[r²SCAN] IrO₆Y₂ (space group P2₁/c, monoclinic), temperature: 300, grain: 50: share of the heat-carrying phonons' scattering that is by four-phonon collisions at 300 K by the Boltzmann equation in r2SCAN = 6.3 %, free path beyond which half of the heat is carried at 300 K by the Boltzmann equation in r2SCAN = 33.6 nm, share of the lattice thermal conductivity in r2SCAN at 300 K that is left in grains of 50 nm = 60 %
[r²SCAN+U] K₁₅NaNi₈O₁₆ (space group P4/mmm, tetragonal): shear modulus = 17 GPa, Young's modulus = 43 GPa